With PBEsol, we obtain for tetragonal As2La2MnO2Zn (space group No. 115) a volume per atom of 18.2 Å³ per atom.
Calculations on rhombohedral CdPbSTe (space group No. 160) with MS1 yield a volume per atom of 35.0 Å³ per atom.
With LDA, we obtain for Mo2CrS2Se4 (space group P3m1) (remark: not the ground state; doubtful) a volume per atom of 18.6 Å³ per atom.
Calculations on trigonal FeH6LiNa2 (space group No. 164) (ferromagnetic alignment) with LDA yield a volume per atom of 10.1 Å³ per atom.